## Sn3Ge5 [Cm]
GFN1-xTB (tight binding) results
mixing enthalpy (reference states: Ge and Sn, both in space group P63/mmc): -177.3 meV/atom

## hexagonal SnGe [P6$_{3}$mc]
GGA-PBEsol results
mixing enthalpy (reference states: Ge and Sn, both in space group P63/mmc): 29.38 meV/atom